Computed values

r2SCAN run on tetragonal Cr5W4V (space group P4/mmm, tetragonal) finished: size of the spin moment per vanadium atom with spin-orbit interaction included = 1.10 μ_B, spin contribution to the total magnetic moment with SOC = 0.98 μB per formula unit
r²SCAN+U run on monoclinic Au2CuF8 (space group P21/c, monoclinic) finished: size of the spin moment per copper atom with spin-orbit interaction included = 0.80 μ_B, spin contribution to the total magnetic moment with SOC = 1.00 μB per formula unit
r2SCAN run on CuReF6 (space group P-1) finished: size of the spin moment per copper atom with spin-orbit interaction included = 0.62 μ_B, size of the spin moment per rhenium atom with spin-orbit interaction included = 1.29 μ_B
r2SCAN run on tetragonal Ir3NiCa2Ge4 (space group P-4m2, tetragonal) finished: size of the spin moment per nickel atom with spin-orbit interaction included = 0.24 μ_B, spin contribution to the total magnetic moment with SOC = 0.26 μB per formula unit
r2SCAN run on tetragonal Cu3Pt12Rh (space group P4/mmm, tetragonal) finished: size of the spin moment per rhodium atom with spin-orbit interaction included = 0.83 μ_B, spin contribution to the total magnetic moment with SOC = 1.87 μB per formula unit
r²SCAN+rVV10 run on monoclinic USrBa2As4 (space group P2/m, monoclinic) finished: size of the spin moment per uranium atom with spin-orbit interaction included = 0.62 μ_B
r²SCAN+rVV10 run on rhombohedral GdRbTeS (space group R3m, rhombohedral) finished: size of the spin moment per gadolinium atom with spin-orbit interaction included = 6.96 μ_B
r2SCAN run on monoclinic BaCm2Si3O10 (space group P21/m, monoclinic) finished: Cm spin moment magnitude (with SOC) = 6.16 μ_B
r²SCAN+U run on monoclinic Mn3Li2SbO8 (space group C2/m, monoclinic) finished: size of the spin moment per manganese atom with spin-orbit interaction included = 3.36 μ_B, spin contribution to the total magnetic moment with SOC = 4.00 μB per formula unit
r²SCAN+U run on monoclinic HfNiBi2O6 (space group P21/c, monoclinic) finished: size of the spin moment per nickel atom with spin-orbit interaction included = 1.72 μ_B
r2SCAN run on monoclinic PtCuF6 (space group Cc, monoclinic) finished: size of the spin moment per copper atom with spin-orbit interaction included = 0.77 μ_B, spin contribution to the total magnetic moment with SOC = 0.99 μB per formula unit
r²SCAN+rVV10 run on rhombohedral PuTl2NaI6 (space group R3, rhombohedral) finished: size of the spin moment per plutonium atom with spin-orbit interaction included = 4.75 μ_B, spin contribution to the total magnetic moment with SOC = 4.87 μB per formula unit